Q: What does r2SCAN+U give for a neutral O vacancy in Zn2CoTeO6 (C2/c) (O-rich)?
A: The E$_{form}$ is 2.99 eV.